Simulation summary

According to DFT-PBE, Na$_4$IrO$_4$(001) surface (space group I4/m) (9.5 Å slab) has a near-E$_F$ spin polarization of 11.27 %.
According to DFT-r2SCAN, Ge$_2$Sb$_2$Se$_5$(010) surface (space group Cm) (11.2 Å slab) has an ionization energy of 4.53 eV.
According to DFT-PBE, Sn substituting for Al (12-fold site) in Ti6Pt7Al16 (space group Fm-3m) (1 in 16) has a D(E) averaged from about 0.4 eV below to about 0.4 eV above E$_F$ of 0.385 states/eV per atom.
At the PBE0 level, SnPt3S4Se4 (space group P2/m) shows a computed largest energy gap near the Fermi level of 1.276 eV and a computed occupied-unoccupied gap of 1.276 eV.
According to DFT-PBEsol, a neutral vacant Si site (Va$_{Si}$) (site 4 of 8) in GeSi$_2$ (space group P3m1) (calculated in a cell of 48 atoms) has an average outward displacement of the defect's nearest neighbors of -0.314 Å and a maximum change in position of a host atom of 0.431 Å.
According to DFT-PBE, NbRu$_2$Al(110) surface (space group P4/mmm) (6.6 Å slab) has an E$_{surf}$ of 2.28 J/m2.
According to DFT-PBE, ordered TaAs$_{0.5}$P$_{0.5}$(11$\bar{2}$0) surface (space group P$\bar{6}$m2) (10.0 Å slab) has a D(E) averaged from about 0.2 eV below to about 0.2 eV above E$_F$ of 0.549 states/eV per atom.
At the PBE+D3(BJ) level, W$_3$VS$_8$ (space group Pmm2) shows a D(E) averaged from about 0.4 eV below to about 0.4 eV above E$_F$ of 0.235 states/eV per atom.